Simulation summary

Ge3Si in P21/m, no. 11 (under biaxial strain of -1% in the (001) plane) was studied in DFT-LDA, where its lowest optical phonon at the zone centre (negative if imaginary) equals 53.17 cm⁻¹. Within PET-OMAD-S (machine-learned potential), Cu2HgGeSeS2Te in Cm, no. 8 is found to have a lowest optical phonon at the zone centre (negative if imaginary) of 32.82 cm⁻¹. Within CHGNet 0.3.0 (machine-learned potential), La2NiVO6 in R-3 (remark: not the ground state) is found to have a lowest optical phonon at the zone centre (negative if imaginary) of -215.2 cm⁻¹. Within EAM (force field), TiPt2Al in P4/mmm, no. 123 (under biaxial strain of -1% in the (001) plane) (remark: doubtful: it relaxed to a cell whose proportions differ from the given one's by over 8%) is found to have a lowest optical phonon at the zone centre (negative if imaginary) of 61.68 cm⁻¹.